r²SCAN shifted to the HSE06 gap run on CaSbAsO6 in P-31c, trigonal finished: long-wavelength index of refraction = 1.81, high-frequency dielectric constant ε∞ = 3.29, 589 nm refractive index = 1.84, birefringence Δn at long wavelengths = 0.065, Δn(589 nm) = 0.069, Abbe number (νd) = 51
r²SCAN+rVV10 shifted to the HSE06 gap run on NbY3Rb3S8 in R-3m, rhombohedral finished: long-wavelength index of refraction = 2.27, high-frequency dielectric constant ε∞ = 5.13, 589 nm refractive index = 2.31, birefringence Δn at long wavelengths = 0.198, Δn(589 nm) = 0.228, optical absorption edge at 1 μm⁻¹ (direct transitions only) = 1.44 eV
r²SCAN+rVV10 shifted to the HSE06 gap run on TaRb2Br4Cl2 in C2/m, monoclinic finished: long-wavelength index of refraction = 1.92, high-frequency dielectric constant ε∞ = 3.70, 589 nm refractive index = 1.93, birefringence Δn at long wavelengths = 0.020, Δn(589 nm) = 0.160, optical absorption edge at 1 μm⁻¹ (direct transitions only) = 1.59 eV
r²SCAN+rVV10 shifted to the HSE06 gap run on K2Sr3I8 in C2/m finished: long-wavelength index of refraction = 1.77, high-frequency dielectric constant ε∞ = 3.14, 589 nm refractive index = 1.82, birefringence Δn at long wavelengths = 0.003, Δn(589 nm) = 0.003, Abbe number (νd) = 25
r²SCAN+U shifted to the HSE06 gap run on Fe5Li5Si7O24 in P1, triclinic finished: long-wavelength index of refraction = 1.63, high-frequency dielectric constant ε∞ = 2.64, 589 nm refractive index = 1.65, birefringence Δn at long wavelengths = 0.053, Δn(589 nm) = 0.061, Abbe number (νd) = 31
r²SCAN+U shifted to the HSE06 gap run on PuNiCdO6 in C2/c, monoclinic finished: long-wavelength index of refraction = 2.44, high-frequency dielectric constant ε∞ = 5.98, 589 nm refractive index = 2.67, birefringence Δn at long wavelengths = 0.366, Δn(589 nm) = 0.477, optical absorption edge at 1 μm⁻¹ (direct transitions only) = 2.49 eV
r²SCAN+U shifted to the HSE06 gap run on Fe3Mn2Li5O10 in P-1, triclinic finished: long-wavelength index of refraction = 2.13, high-frequency dielectric constant ε∞ = 4.52, 589 nm refractive index = 2.23, birefringence Δn at long wavelengths = 0.121, Δn(589 nm) = 0.138, optical absorption edge at 1 μm⁻¹ (direct transitions only) = 2.77 eV
r²SCAN shifted to the HSE06 gap run on AcCO in C2/m finished: long-wavelength index of refraction = 1.99, high-frequency dielectric constant ε∞ = 3.98, 589 nm refractive index = 2.04, birefringence Δn at long wavelengths = 0.156, Δn(589 nm) = 0.174, Abbe number (νd) = 33